Crystal & Space group & System & Method & Remark & Formation energy [eV] \\
\hline
CrSr$_{2}$N$_{3}$ & P$\bar{1}$, no. 2 & neutral strontium vacancy, under Sr-rich conditions, 2i site with fractional coordinates 0.34, 0.56, 0.3 & r2SCAN & - & 3.4 \\
In$_{4}$GeSb$_{2}$Te & I$\bar{4}$2m, no. 121 & neutral germanium vacancy, in the germanium-rich limit & r2SCAN+rVV10 & - & 1.9 \\
perovskite strontium hafnium sulfide & Pnma, no. 62 & neutral hafnium vacancy, in the hafnium-rich limit & r2SCAN & - & 7.8 \\
PdP$_{2}$O$_{6}$ & Pmna, no. 53 & neutral palladium vacancy, in the palladium-rich limit & r2SCAN & - & 4.2 \\
CrMnCa$_{2}$O$_{6}$ & P$\bar{1}$, no. 2 & neutral chromium vacancy, 1h site at (0.5, 0.5, 0.5), Cr-rich conditions & r2SCAN+U & - & 8.1 \\
Zn$_{2}$HgS$_{3}$ & Fdd2, no. 43 & neutral mercury vacancy, in the mercury-rich limit & r2SCAN & - & 2.7 \\
witherite (barium carbonate) & - & neutral carbon vacancy, in the carbon-rich limit & r2SCAN & - & 6.8 \\
IrMnZrHf & F$\bar{4}$3m, no. 216 & neutral zirconium vacancy, in the zirconium-rich limit & r2SCAN & ends as Mn on Zr's site beside a vacancy of Mn & 1.1 \\
monoclinic iron germanide & - & neutral germanium vacancy, under Ge-rich conditions, 4i site with fractional coordinates 0.19, 0, 0.86 & r2SCAN & ends as Fe on Ge's site beside a vacancy of Fe & 0.9 \\
Fe$_{8}$N & I4/mmm, no. 139 & neutral iron vacancy, 8h site at (0.24, 0.24, 0), Fe-rich conditions & r2SCAN & - & 2.0 \\
Ti$_{4}$GeSi$_{7}$ & P$\bar{1}$, no. 2 & neutral germanium vacancy, in the germanium-rich limit & r2SCAN & - & 0.5 \\